DFT results

LaIr3 (R-3m), (0001) surface, slab: large by RPBE → RPBE adsorption energy of N -0.59 eV, RPBE adsorption energy of O -0.89 eV, difference in energy of adsorption (N minus O) at the GGA-RPBE level 0.30 eV